Computed values

Formula  Space group  Method  Electron-phonon coupling λ
yttrium germanide (YGe$_{2}$)  Cmcm  linear response in PBEsol  0.61
NbRh  P4/mmm  linear response in PBEsol  0.79
lithium copper arsenide (Li$_{4}$CuAs$_{2}$)  R3m  linear response in PBEsol  0.27
lanthanum silicide (La$_{3}$Si$_{4}$)  Immm  linear response in PBEsol  0.63
Cu2SeS  P-4m2  linear response in PBEsol  0.61
L10 PtZn  P4/mmm  linear response in PBEsol  0.15
magnesium rhodium hydride (Mg$_{4}$Rh$_{2}$H$_{11}$)  P4mm  linear response in PBEsol  0.60
MgTlBiH  P4/nmm  linear response in PBEsol  0.86